Simulation summary

| compound | symmetry | functional | result |
|---|---|---|---|
| B4 Hf1 Sc1 | #71 | GGA-PBEsol | mean separation ⟨d⟩ between scandium and its 12 closest neighbors 2.500 angstrom |
| Hf3ScGa2Al2 | C2/m | GGA-PBE | mean separation ⟨d⟩ between scandium and its 12 closest neighbors 2.985 angstrom; mean separation ⟨d⟩ between hafnium and its 12 closest neighbors 2.985 angstrom |